{"formula": "bixbyite In2O3", "sg": "#206", "case": "nearest-neighbor Zr_In–Mg_In pair, charge +1, spin 1/2, on the In site with 6 O at a mean 2.18 Å and the In site with 6 O at a mean 2.19 Å, about C1 symmetry, nucleus: In with 6 O at 2.13 to 2.19 Å, 2.19 Å from the atom with the most spin", "xc": "PBEsol on HSE06 geometries", "CQ(¹¹⁵In) [MHz]": -84.2, "net spin within the atom's Voronoi cell [electrons]": -0.006}